{"compound": "ordered Ge1.5Si1.5N4", "space_group": "Pm", "system": "Al replacing Si (Al(Si)) (site 3 of 3), on 1 of 6 sublattice sites", "method": "DFT-PBEsol", "remark": "doubtful: the moment doesn't fit the electron count, so bands are partly filled on this k-mesh", "computed largest energy gap near the Fermi level [eV]": 2.931, "computed HOMO-LUMO energy gap ΔE_HL [eV]": 0.000}
{"compound": "WMoO6", "space_group": "P4cc", "system": "Ta substituting for Mo, 1 in 4", "method": "DFT-PBEsol", "remark": "doubtful: the cells may differ in a second way, such as a distortion that only some of them made, so their differences needn't come from the stated change", "computed largest energy gap near the Fermi level [eV]": 0.206}
{"compound": "HfZrSi2O8", "space_group": "I-4m2", "system": "B substituting for Si (site 2 of 2), 1 in 8", "method": "DFT-r2SCAN", "computed largest energy gap near the Fermi level [eV]": 4.801, "computed HOMO-LUMO energy gap ΔE_HL [eV]": 0.296}
{"compound": "Y2TaNbO8", "space_group": "C2", "method": "SCAN", "computed largest energy gap near the Fermi level [eV]": 4.037, "computed HOMO-LUMO energy gap ΔE_HL [eV]": 4.037}
{"compound": "Mg2SnSiO6", "space_group": "R3", "system": "Al substituting for Si, 1 in 7", "method": "DFT-HSE06", "computed largest energy gap near the Fermi level [eV]": 5.019, "computed HOMO-LUMO energy gap ΔE_HL [eV]": 0.382, "total magnetization of the cell [μ_B]": 1, "largest on-site spin moment [μ_B]": 0.089}
{"compound": "SeS2", "space_group": "C2", "system": "neutral S-on-Se antisite, 24-atom cell", "method": "HSE06@PBE", "remark": "doubtful", "computed largest energy gap near the Fermi level [eV]": 2.049}
{"compound": "Sb3V3N8", "space_group": "R3", "method": "PBE0", "computed largest energy gap near the Fermi level [eV]": 2.450, "computed HOMO-LUMO energy gap ΔE_HL [eV]": 2.450}
{"compound": "alpha-AlF3", "system": "neutral interstitial Al (Al(i)), 32-atom supercell", "method": "WC", "computed largest energy gap near the Fermi level [eV]": 3.892, "computed HOMO-LUMO energy gap ΔE_HL [eV]": 0.721, "observed": "undoped AlF3 (R-3c): band gap = 11.0 eV (approximate value)"}